Computed values

According to EAM (force field), tetragonal MgFePd₆ in P4/mmm, No. 123 (+1% biaxial strain in the (001) plane) has an atomic volume of 15.1 Å3/atom.